Q: What does LAK on r2SCAN geometries give for an O atom (bonded to 3 Ga; 3.02 Å from the defect) at an O vacancy holding one H (charge -1; as H on metal; the missing O was bonded to 3 Ga; nearest metals Ga at 1.5 Å, Ga at 2.1 Å, Ga at 2.4 Å, Ga at 3.7 Å and Ga at 3.8 Å) in non-crystalline In–Ga–Zn oxide with [In]:[Ga]:[Zn] = 1:4:1 (remark: such values missed their lab check; a learned potential made the glass; metals trap two of the electrons, and in HSE06 such forms are almost never as stable as charge +1)?
A: The C_Q (e²qQ/h) of ¹⁷O is 5.63 MHz.

Task: estimate the PBEsol on HSE06 geometries result for the Mn interstitial in zinc-blende SiGe in No. 216 (an ordered alloy, charge +1, spin 2, about C3v symmetry, nucleus: Ge with 4 Si at 2.39 to 2.47 Å and 1 Mn at 2.83 Å, 2.83 Å from the atom with the most spin, mean of 3 alike) (remark: the isotropic part lacks core polarization).
Answer: isotropic ⁷³Ge hyperfine constant -1.95 MHz and ⁷³Ge anisotropic hf coupling A_aniso (A∥ = A_iso + 2A_aniso) 0.17 MHz

Q: What does r2SCAN+rVV10 on rev-vdW-DF2 geometries give for an ordered monolayer of the silanetriol C10H7F17O3Si (O-H* + R-Si(OH)3 → O-Si(OH)2R* + H2O, R = 1H,1H,2H,2H-perfluorodecyl) on Si(111), with one OH on each top Si atom (3.13 molecules per nm², 2 per cell) (remark: this kind of calculation missed its lab check; such changes were mostly too negative; the silanes aren't cross-linked)?
A: The work function shift ΔΦ on coating (vacuum-level step, excluding band bending) is 0.97 eV.

Q: What does r2SCAN molecular dynamics give for the recoil ejection of F from the surface of pristine Al(100) after an uptake of 3.1 F atoms nm⁻² (kick along the outward normal to the F atom, which has 1 F-Al bond to the surface and is outermost, 1.27 nm² cell at 0 K, one trajectory after a recoil of 8.192 eV)?
A: The force pulling the F atom back toward the surface at 6.17 fs is 4.66 eV/Å, the force pulling the F atom back toward the surface at 13.57 fs is 3.80 eV/Å, the force pulling the F atom back toward the surface at 21.19 fs is 2.53 eV/Å, the force pulling the F atom back toward the surface at 32.42 fs is 1.11 eV/Å, the force pulling the F atom back toward the surface at 45.57 fs is 0.50 eV/Å and the force pulling the F atom back toward the surface at 57.59 fs is 0.39 eV/Å.

Q: What does r2SCAN+rVV10 give for the reaction O-H* + AlMe3 → O-AlMe2* + CH4 (first ligand exchange) on GaN(0001) with a 3:1 OH:H2O termination of the top-layer Ga atoms (1.05 nm² cell) (remark: the polar slab has an unscreened field)?
A: The Bader net atomic charge on the reacting H atom, transition state is 0.50 e, the Bader net atomic charge on the reacting Al atom, transition state is 2.44 e and the Bader net atomic charge on the reacting C atom, transition state is -0.64 e.

Q: What does r2SCAN ΔSCF give for an O atom (bonded to 2 Si at 1.57 to 1.59 Å with an angle of 154°; 2.5 Å from the defect's centre; 3.4 Å into the amorphous SiO2 from the electrode's outer plane) at interstitial O (1.8 Å into the amorphous SiO2 from the electrode's outer plane) in a stack of metal-insulator-metal stack (amorphous SiO2, TiN(001) electrodes, O excess of 1.7 atoms/nm²) (remark: atoms' shifts narrowly missed their lab check; one small model of the interface)?
A: The O 1s core-level shift relative to the same atom in the defect-free structure is -0.04 eV.

Task: estimate the r2SCAN+rVV10 result for ZrO2:(Ca,Nb) in the polar Pca2₁ phase, on 3.12% and 6.25% of cation sites respectively (stress-free, one quasi-random Zr29Nb2CaO64 cell, uniform polarization reversal with the polar and spacer layers swapping roles).
Answer: average anion displacement during polarization switching, measured against the cations 0.575 Å and effective charge per anion over the polarisation reversal path -1.98 e

Q: What does rev-vdW-DF2 give for the band of the W-O stretch of O bonded to Mo and W (mixed with the Mo-O stretch of O bonded to Mo and W; one mode per cell) at the reacting site after the step MoO2Cl2 → MoOCl2* + O* on clean W(110) surface (1.1 nm² cell) (remark: the product may have lower forms)?
A: The mean length of the bonds involved in the stretch is 1.967 Å.